According to r2SCAN+rVV10 with PBEsol's Born charges and ε∞, anatase TiO2 with 1 Y for Ti and 1 Sb for Ti in 8 formula units (lowest arrangement found, stress-free, space group P1, the ideal anatase cell's axes a ≤ b, single domain at 0 K and fixed strain) (remark: this method missed its lab check; functionals disagree on whether it's polar; the cell is polar, so this may be a frozen ferroelectric's response) has a mean static permittivity of 40.2, a static permittivity along a of 36.5, a static permittivity along b of 63.8 and a static permittivity along c of 20.5.
At the hybrid DFT (HSE06) level, monoclinic (P21/c) Hf0.5Zr0.5O2 with Ge on 6.25% of the cation sites and uncompensated vacancies on 3.12% of the O sites (stress-free, one quasi-random Hf15Zr15Ge2O62 cell) (remark: not checked against measurements) shows a mean static permittivity (at fixed strain) of 18.5, a mean optical permittivity of 4.47, a lowest principal static permittivity (at fixed strain) of 16.2, a middle principal static permittivity (at fixed strain) of 19.0 and a highest principal static permittivity (at fixed strain) of 20.3.